Simulation summary

Calculations on ZnO (space group P63mc) with 2.08% Si occupancy of the Zn sites (8.8×10²⁰ Si atoms per cm³) (periodic array of neutral dopants, at the undoped r2SCAN lattice, no spin-orbit coupling) with LAK on r²SCAN geometries (remark: not checked against measurements) yield a M_rms·V_cell for dopant scattering of electrons (q = 0.60 Å⁻¹, states 1.05 eV from E_c) of 30 eV Å³.

With LAK on r²SCAN geometries, we obtain for the F-43m phase of InAs with B-for-In substitution at 6.25% of the In positions (doping level 1.1×10²¹ cm⁻³) (periodic array of neutral dopants, at the undoped r2SCAN+rVV10 lattice, no spin-orbit coupling) (remark: not checked against measurements) a M_rms·V_cell for dopant scattering of electrons (q = 1.03 Å⁻¹, states 1.19 eV from E_c) of 60 eV Å³.

With r2SCAN, we obtain for c-Si (Fd-3m) at a substitutional Te doping level of 7.7×10²⁰ cm⁻³ (atomic fraction 1.56%) (periodic array of neutral dopants, at the undoped r2SCAN lattice, no spin-orbit coupling) (remark: not checked against measurements) a M_rms·V_cell for dopant scattering of electrons (q = 0.58 Å⁻¹, states 0.04 eV from E_c) of 21 eV Å³.

Calculations on InAs (F-43m) with Sn on 6.25% of the In sites (1.1×10²¹ cm⁻³) (periodic array of neutral dopants, at the undoped r2SCAN+rVV10 lattice, no spin-orbit coupling) with HSE06 on r²SCAN geometries (remark: not checked against measurements) yield a M_rms·V_cell for dopant scattering of electrons (q = 1.03 Å⁻¹, states 1.19 eV from E_c) of 89 eV Å³.

Calculations on InGaZnO4 in the R3m structure with 2.78% Se occupancy of the O positions (dopant density 1.4×10²¹ cm⁻³) (crystal with Ga and Zn in separate layers, periodic array of neutral dopants, site beside 1 Ga and 3 Zn, at the undoped r2SCAN lattice, site symmetry m, no spin-orbit coupling) with HSE06 on r²SCAN geometries (remark: not checked against measurements; another form is close in energy, and other methods may prefer it) yield a M_rms·V_cell for dopant scattering of electrons (q = 0.73 Å⁻¹, states 1.51 eV from E_c) of 15 eV Å³.

Calculations on ZnO (P63mc) with F on 2.78% of the O sites (1.2×10²¹ cm⁻³) (periodic array of neutral dopants, at the undoped r2SCAN lattice, no spin-orbit coupling) with TASK on r²SCAN geometries (remark: not checked against measurements) yield a M_rms·V_cell for dopant scattering of electrons (q = 0.60 Å⁻¹, states 1.05 eV from E_c) of 35 eV Å³.

Calculations on bulk SnO2 (P42/mnm) in which H substitutes for 2.08 mol% of the O (dopant density 1.1×10²¹ cm⁻³) (periodic array of neutral dopants, at the undoped r2SCAN lattice, no spin-orbit coupling) with r2SCAN (remark: not checked against measurements) yield a M_rms·V_cell for dopant scattering of electrons (q = 0.65 Å⁻¹, states 1.50 eV from E_c) of 200 eV Å³.

With r2SCAN, we obtain for ZnO (space group P63mc) with 1.39% Zr occupancy of the Zn sites (5.9×10²⁰ Zr atoms per cm³) (periodic array of neutral dopants, at the undoped r2SCAN lattice, no spin-orbit coupling) (remark: not checked against measurements) a M_rms·V_cell for dopant scattering of electrons (q = 0.40 Å⁻¹, states 0.54 eV from E_c) of 63 eV Å³.

With LAK on r²SCAN geometries, we obtain for SiGe (F-43m) with Sn on 3.12% of the Si sites (7.3×10²⁰ cm⁻³) (ordered alloy, periodic array of neutral dopants, at the undoped r2SCAN lattice, no spin-orbit coupling) (remark: not checked against measurements) a M_rms·V_cell for dopant scattering of electrons (q = 0.57 Å⁻¹, states 0.04 eV from E_c) of 21 eV Å³.

Calculations on Si3Ge (P-4m2) with Te on 6.25% of the Ge sites (7.5×10²⁰ cm⁻³) (ordered alloy, periodic array of neutral dopants, at the undoped r2SCAN lattice, no spin-orbit coupling) with HSE06 on r²SCAN geometries (remark: not checked against measurements) yield a M_rms·V_cell for dopant scattering of electrons (q = 0.57 Å⁻¹, states 0.21 eV from E_c) of 63 eV Å³.

With r2SCAN, we obtain for c-Si (Fd-3m) at a substitutional Sb doping level of 7.7×10²⁰ cm⁻³ (atomic fraction 1.56%) (periodic array of neutral dopants, at the undoped r2SCAN lattice, no spin-orbit coupling) (remark: not checked against measurements) a M_rms·V_cell for dopant scattering of electrons (q = 0.58 Å⁻¹, states 0.04 eV from E_c) of 8 eV Å³.

With TASK on r²SCAN geometries, we obtain for monoclinic β-Ga2O3 (C2/m) with 4.17% of the Ga atoms replaced by Si (1.6×10²¹ cm⁻³) (periodic array of neutral dopants, site beside 4 O, at the undoped r2SCAN lattice, site symmetry m, no spin-orbit coupling) (remark: not checked against measurements) a M_rms·V_cell for dopant scattering of electrons (q = 0.67 Å⁻¹, states 1.21 eV from E_c) of 38 eV Å³.